anatase TiO2 supercell of 8 formula units with 1 Ti replaced by Ga and 1 Li added interstitially, lowest arrangement found, stress-free, space group P222, the ideal anatase cell's axes a ≤ b, single domain at 0 K and fixed strain / r2SCAN+rVV10 with PBEsol's Born charges and ε∞ (remark: this method missed its lab check) / mean static permittivity: 59.2 / static permittivity along a: 73.6 / static permittivity along b: 73.6 / static permittivity along c: 30.4
rutile-phase TiO2 containing 4 In and 4 Sb in place of Ti atoms per 8 formula units, lowest arrangement found, stress-free, space group P-421m, the ideal rutile cell's axes a ≤ b, single domain at 0 K and fixed strain / DFT (LDA) (remark: the same calculation in r2SCAN+rVV10 missed its lab check; the gap is narrow, which makes responses unsure; undoped rutile TiO2 comes out much too soft) / mean static permittivity: 12.9 / static permittivity along a: 14.3 / static permittivity along b: 14.3 / static permittivity along c: 10.0
anatase TiO2 with 1 Si for Ti in 8 formula units, (101) film at +2% biaxial strain, space group Cm, the ideal anatase cell's axes, single domain at 0 K and fixed strain / DFT (PBEsol) (remark: the same calculation in r2SCAN+rVV10 missed its lab check) / mean static permittivity: 47.4 / static permittivity normal to the film: 37.1 / static permittivity along a: 40.3 / static permittivity along b: 75.9 / static permittivity along c: 26.1
tetragonal (P42/nmc) Hf0.5Zr0.5O2 doped with 18.8 at.% Sn (cation basis), stress-free, one quasi-random Hf13Zr13Sn6O64 cell / DFT (LDA) (remark: the same calculation in r2SCAN+rVV10 missed its lab check; linear only in small fields; functionals disagree widely) / mean static permittivity (at fixed strain): 65.8 / lowest principal static permittivity (at fixed strain): 19.3 / middle principal static permittivity (at fixed strain): 74.8 / highest principal static permittivity (at fixed strain): 103.3